r2SCAN+rVV10//rev-vdW-DF2 predicts that CH3CHOH* on Ru(0001) at an acac precoverage of 2.5 nm⁻² (1.59 nm² cell, acac: acetylacetonate) (remark: the same calculation in rev-vdW-DF2 missed its lab check on clean surfaces; the clean surface's cell may differ in width) has a ΔE_ads relative to the clean surface (positive = weaker adsorption) of 0.28 eV.
rev-vdW-DF2 predicts that SiH4 adsorbed on Mo(110) precovered with 2.3 acac per nm² (1.75 nm² cell, acac: acetylacetonate) (remark: this method missed its lab check on clean surfaces; an adsorbed state may be short-lived; it may split as it lands; the layer has a lower arrangement that the search missed; the clean surface's cell may differ in width) has a ΔE_ads relative to the clean surface (positive = weaker adsorption) of 0.19 eV.
r2SCAN+rVV10//rev-vdW-DF2 gives CH3OH* on Rh(111) at an acac precoverage of 1.3 nm⁻² (1.57 nm² cell, acac: acetylacetonate) (remark: the same calculation in rev-vdW-DF2 missed its lab check on clean surfaces; the slab's lower magnetic state isn't used; the clean surface's cell may differ in width) a ΔE_ads relative to the clean surface (positive = weaker adsorption) of -0.19 eV.
rev-vdW-DF2 predicts that atomic oxygen adsorbed on the Ir(211) surface at a cyclopentadienyl precoverage of 1.6 nm⁻² (1.82 nm² cell) (remark: this method missed its lab check on clean surfaces; the clean surface's cell may differ in width) has a ΔE_ads relative to the clean surface (positive = weaker adsorption) of 0.02 eV.